{"compound": "Sc6Ti21C26", "space_group": "Fm-3m", "method": "r2SCAN", "remark": "the magnetic order is undecided", "net moment [μB per atom]": 0.02}
{"compound": "Zr4W3Re5", "space_group": "Pm", "system": "(101) surface", "method": "r2SCAN", "surface energy [J/m²]": 3.05}
{"compound": "As", "space_group": "P-3m1", "method": "r2SCAN+rVV10", "net moment [μB per atom]": 0.00}
{"compound": "Ni3Pt2Be4", "space_group": "I4/mmm", "method": "r2SCAN", "remark": "the magnetic order is undecided", "largest atomic moment [μB]": 0.18, "magnetisation [T]": 0.04, "size of the spin polarisation at Fermi level [%]": 3, "lead of parallel spins over the best other order [meV per magnetic atom]": 0.0}
{"compound": "Rh4GaGeAs2", "space_group": "#6", "method": "r2SCAN+rVV10", "bulk modulus [GPa]": 181}
{"compound": "CaYGa2As3", "space_group": "#156", "method": "r2SCAN+rVV10", "density [g/cm³]": 5.00, "energy above competing phases [meV/atom]": 52, "cohesive energy [eV/atom]": 4.14, "states at Fermi level [per eV per atom]": 0.02}
{"compound": "LiNiSn", "space_group": "#11", "method": "r2SCAN", "shear modulus [GPa]": 39, "Young's modulus [GPa]": 101}
{"compound": "Ni2Pt", "space_group": "#15", "method": "r2SCAN", "net moment [μB per atom]": 0.67}